First-principles data

DFT (r2SCAN) predicts that TaN (tantalum nitride) in P-62m (ε-phase, shear on the (11-20) plane in the [0001] direction, all other stresses relaxed) has a shortest Ta–N bond length at peak stress among bonds present in the unstrained crystal of 2.04 Å and a length of the longest original Ta–N bond at the stress maximum of 2.48 Å.